DFT results

Q: What does rVV10 give for C7H8O2Te in P-1, no. 2 (at 2 GPa) (remark: without LO-TO splitting)?
A: The top zone-centre optical mode is 3157 cm-1.

Task: estimate the WC result for PdK2F3Cl in Amm2, no. 38 (remark: without LO-TO splitting).
Answer: top zone-centre optical mode 523 cm-1

Task: estimate the DFT (PBEsol) result for Mg2SrP2O8 in P-3, no. 147 (remark: without LO-TO splitting).
Answer: top zone-centre optical mode 1161 cm-1

Task: estimate the PET-OMat-S (machine-learned potential) result for AuAgNa2S2 in P-6m2, no. 187 (remark: without LO-TO splitting).
Answer: top zone-centre optical mode 213 cm-1

Q: What does PET-OMat-S (machine-learned potential) give for Ni5Te8 in C2/m (remark: without LO-TO splitting)?
A: The top zone-centre optical mode is 201 cm-1.

Q: What does PET-OMAD-S (machine-learned potential) give for Bi3In3Cu in Fmm2, no. 42 (remark: doubtful: it relaxed to a cell whose proportions differ from the given one's by over 8%; without LO-TO splitting)?
A: The top zone-centre optical mode is 148 cm-1.

Task: estimate the PET-MAD-S 1.6 (machine-learned potential) result for Y2ZnIn in Imm2 (remark: without LO-TO splitting).
Answer: top zone-centre optical mode 183 cm-1

Q: What does SevenNet-0+D3(BJ) (machine-learned potential) give for RbZnCoH6 in P312 (remark: doubtful: it relaxed to a cell whose proportions differ from the given one's by over 8%; without LO-TO splitting)?
A: The top zone-centre optical mode is 1602 cm-1.

Q: What does PET-OMAD-S (machine-learned potential) give for Ag2BaSiSe2Te2 in Fmm2, no. 42 (remark: without LO-TO splitting)?
A: The top zone-centre optical mode is 402 cm-1.

Q: What does MACE-MPA-0+D3(BJ) (machine-learned potential) give for HfBi2BaO6 in R3, no. 146 (remark: without LO-TO splitting)?
A: The top zone-centre optical mode is 576 cm-1.

Task: estimate the SevenNet-0+D3(BJ) (machine-learned potential) result for TlHg2LiTe4 in I-42m, no. 121 (remark: without LO-TO splitting).
Answer: top zone-centre optical mode 310 cm-1

Q: What does PET-OMat-S (machine-learned potential) give for Ni2LaCaSi4 in Amm2, no. 38 (remark: without LO-TO splitting)?
A: The top zone-centre optical mode is 384 cm-1.